Mg8Pd2Sn in C2/m by r²SCAN => mean Bader atomic volume of magnesium 9.2 Å³, mean Bader atomic volume of palladium 52.2 Å³, mean Bader atomic volume of tin 56.1 Å³